crystal, case, method, remark, result
"RuCl4* → RuCl3* + Cl* on RuAl(100), Al-terminated, 6.5 CH3 nm⁻² precoverage", surface cell area 1.07 nm², harmonic transition-state theory on rev-vdW-DF2, "this method missed its lab check on clean surfaces' barriers; the layer rearranges into a higher form than its reference, and a lower one may exist; may be too fast, as any rise to the separated fragments isn't counted", "log10 k_fwd (s⁻¹) at 200 °C 9.7; log10 k_fwd (s⁻¹) at 300 °C 10.3; log10 k_fwd (s⁻¹) at 400 °C 10.7; log10 of the reactive sticking coefficient at 300 °C, neglecting site blocking by the layer 0.0"
short-circuited TaN(111)/Hf0.5Zr0.5O2(001)/TaN(111) capacitor with a polar Pca2_1 film and Ta-terminated electrodes, "8 cation planes thick, ordered alloy, rock-salt TaN strained to fit the film, abrupt single-domain model, polarization counted from cubic fluorite, with 1 O added for each outermost cation at its top interface, polarized away from the top interface", TASK on r2SCAN+rVV10 geometries, not checked against measurements; an electrode reconstructed in the reference capacitor, "shift in the top-electrode electron injection barrier, referenced to the stoichiometric interface -0.13 eV"